Ga at the coincidence-site interface joining Mo(001) to TiN(001), solute coverage 1 atom per 0.79 nm², 8:9 coincidence cell, 45° rotation, TiN strained -0.7% and -0.7%; r2SCAN (remark: not checked against measurements; an idealized interface, with no sites tried inside the TiN); free-surface segregation energy in molybdenum, solute on the Mo fracture surface, referenced to a bulk substitutional site (negative if bound) -1.90 eV
Y at the Σ5 (001) twist boundary in body-centred cubic Mo, 0.99 nm² per solute atom; r2SCAN (remark: not checked against measurements); free surface segregation energy E_seg (bulk Mo substitutional reference, as-cleaved solute site, exothermic negative) -3.23 eV